Computed values

LMBJ gives AgHgSI in Pmma, #51 (biaxially strained by +2.4% in the (001) plane) (remark: doubtful) a m_h* (harmonic average over directions) of 1.509 mₑ. DFT-PBEsol predicts that LiIn2AsS2 in I-4m2, #119 has a m_h* (harmonic average over directions) of 0.255 mₑ, a VRH shear modulus G of 19.62 GPa, a Young's modulus (Voigt–Reuss–Hill average) of 51.10 GPa, a stiffness matrix element C11 of 88.68 GPa and a stiffness matrix element C12 of 22.23 GPa. hybrid DFT (HSE06) gives CsRb3Gd4Te8 in R-3m a m_h* (harmonic average over directions) of 0.326 mₑ, a VRH shear modulus G of 16.74 GPa, a Young's modulus (Voigt–Reuss–Hill average) of 41.85 GPa, a stiffness matrix element C11 of 52.51 GPa, a stiffness matrix element C12 of 14.46 GPa and a stiffness matrix element C13 of 17.08 GPa. DFT (r2SCAN) predicts that MgGaSiN3 in Cc, #9 (remark: doubtful) has a m_h* (harmonic average over directions) of 1.302 mₑ. DFT-PBEsol gives In4Al3As4P3 in R3m, #160 (under 3 GPa) a m_h* (harmonic average over directions) of 0.173 mₑ. DFT-PBEsol gives GaInCr2O8 in P-3m1, #164 a m_h* (harmonic average over directions) of 1.526 mₑ. DFT-PBEsol predicts that LuScTa2O8 in P2, #3 (ε_biax = +1.5% in the (100) plane, all other strains zero) has a m_h* (harmonic average over directions) of 2.112 mₑ, a total energy per atom referenced to zero strain of 5.103 meV/atom and a direction-averaged in-plane stress σ_ip (positive for tension) of 4.960 GPa. DFT (r2SCAN) predicts that MgBeZn2Se4 in Aem2, #39 has a m_h* (harmonic average over directions) of 0.395 mₑ and a relative energy vs. I-42m ordering of 7.374 meV/atom. r²SCAN+D3(BJ) gives AlGaS2Se in Cmc21, #36 (biaxially strained by -1.6% in the (010) plane) a m_h* (harmonic average over directions) of 1.037 mₑ, a total energy per atom referenced to zero strain of 6.114 meV/atom and a direction-averaged in-plane stress σ_ip (positive for tension) of -2.934 GPa. DFT (r2SCAN) predicts that YCrO3 in Pnma (-0.8% uniaxial strain along [100]) (remark: not the ground state) has a m_h* (harmonic average over directions) of 2.603 mₑ, a largest atomic spin magnetic moment of 2.822 Bohr magnetons, a total energy per atom referenced to zero strain of 0.570 meV/atom and an applied uniaxial stress (σ > 0 for tension) of -1.921 GPa. When unstrained YCrO3 (orthorhombic perovskite, Pnma) is measured, the ordered moment is 3 μB (for Cr, neutron diffraction). rev-vdW-DF2 gives Mg2ZnO3 in P21/m (remark: doubtful: it relaxed to a cell whose proportions differ from the given one's by over 8%) a m_h* (harmonic average over directions) of 1.385 mₑ. r²SCAN+rVV10 gives C4H5N3O2 in P1 (-1.5% uniaxial strain along [100]) a m_h* (harmonic average over directions) of 1.550 mₑ. DFT (r2SCAN) predicts that ScGaMgO4 in R3m, #160 (remark: doubtful) has a m_h* (harmonic average over directions) of 1.454 mₑ. r²SCAN+D3(BJ) gives phosphorus trifluoride in Ama2, #40 (biaxially strained by -1.5% in the (100) plane) (remark: doubtful) a m_h* (harmonic average over directions) of 5.179 mₑ. DFT-PBEsol gives Ta2MoO8 in Cmm2, #35 a m_h* (harmonic average over directions) of 2.395 mₑ. DFT (r2SCAN) gives MgAg2SiTe4 in I-42m, #121 (-1.5% uniaxial strain parallel to [110]) a m_h* (harmonic average over directions) of 0.288 mₑ, a total energy per atom referenced to zero strain of 0.944 meV/atom and an applied uniaxial stress (σ > 0 for tension) of -0.635 GPa.